DFT results

RPBE + defect scattering theory run on orthorhombic zirconium monosilicide (ZrSi) (Cmcm, No. 63), N_i (remark: not checked against measurements; another form has nearly the same energy) finished: average residual resistivity per at.% over crystal directions, dilute limit = 47.8 μΩ cm per at.%
r2SCAN run on B at the bcc Mo Σ5 (210)[001] symmetric tilt GB, 0.89 nm² per solute atom (remark: not checked against measurements) finished: interstitial-solute surface segregation energy, bulk Mo reference, as-cleaved solute position (negative for favorable segregation) = -2.95 eV